Computed values

r2SCAN+rVV10 run on Ca4Pd3Sb8 in No. 115 finished: calculated fundamental gap including spin–orbit effects = 0.00 eV
r²SCAN run on Pd2PtV in No. 123 finished: average volume per atom = 14.7 Å3/atom